Computed values

Compound & Symmetry & Case & Method & Remark & CBM effective mass [m_0] \\
\hline
akimotoite (MgSiO3) & R-3 & - & mBJ & - & 0.43 \\
AlBNAs & P-6m2 & - & LDA (VWN) & - & 0.25 \\
Sc4AlN5 & R-3m & - & DFT (r2SCAN) & - & 0.30 \\
BaSnHfZrO6 & R3m & - & DFT-PBE & - & 0.81 \\
In2GaSe3 & - & sheet & GLLB-SC & - & 0.20 \\
Li2TaNbO6 & R-3 & - & DFT-PBEsol & - & 0.61 \\
B5P3As2 & R3m & biaxially strained by +3% in the (0001) plane, cell otherwise fixed & SCAN & - & 0.33 \\
Mo2S3Se & P-3m1 & under biaxial strain of +1% in the (0001) plane & DFT (LDA) & - & 0.69 \\
Sr2PbSnO6 & I4/m & - & DFT-PBEsol & - & 0.26 \\
ScIn3O6 & R3 & under biaxial strain of +0.8% in the (0001) plane & DFT-PBEsol & - & 0.25 \\
ScAl5N6 & C2/m & - & mBJ & doubtful & 0.62 \\
Al8AsPSb6 & Amm2 & applied [001]–[100] shear of +3.6% & DFT-PBEsol & - & 0.18 \\
InGa2Al3N6 & P3m1 & -3% [0001] uniaxial strain & DFT-PBEsol & - & 0.26 \\
lutetium orthotantalate (LuTaO4) & I-4m2 & - & WC & doubtful & 0.48 \\
Bi4S3Te3 & - & sheet, in-plane strain: +0.8%, biaxial & GLLB-SC & - & 0.16 \\
In3AlP2As2 & Cm & under biaxial strain of -2% in the (001) plane & vdW-DF-C09 & - & 0.07 \\